bixbyite yttrium oxide, Vac_Y-Ge_Y pair, -1 charge state, spin-1/2, at Y sites with 6 and 6 O neighbors at average distances of 2.28 and 2.28 Å respectively, near-C1 symmetry by DD-PBE0 on HSE06 geometries (remark: this charge is never the stable one) -> total germanium spin population 0.00 electrons, total oxygen spin population 1.02 electrons, total yttrium spin population -0.02 electrons
dissociation of adsorbed Hf(NH2)Br3 into adsorbed Hf(NH)Br3 and H on the Hf/N-terminated HfN(100) surface by rev-vdW-DF2 (remark: this method missed its lab check) -> barrier height from the adsorbed reactant to the transition state 1.37 eV
Q³ α-cristobalite SiO2(101) surface (4.9 SiOH nm⁻²), band of the rock of CH3 bonded to C (mixed with the C-C stretch of CH3 bonded to C; 2 modes per cell) at the reacting site after the step O-SiMe3* + SiH2(NEt2)2 → O-SiH2(NEt2)* + SiMe3(NEt2) (earlier: SiMe3(NMe2) binds at O-H and loses NMe2 as HNMe2), cell area 1.6 nm² by rev-vdW-DF2 (remark: such values missed their lab check in r2SCAN+rVV10; the product may have lower forms) -> intensity-weighted mean harmonic frequency 1087 cm-1
Ru(0001) + 1/4 ML O (hcp hollows, 2×2), band of the symmetric Ru-O stretch of O bonded to Hf and two Ru (one mode per cell) at the reacting site after the step HfCl4 → HfCl3* + Cl*, cell area 1.0 nm² by r2SCAN+rVV10 (remark: the product may have lower forms) -> avg. bond length (stretching bonds) 2.204 Å, bond-parallel Cartesian force constant k∥ between the two bonded atoms 1.9 eV/Å²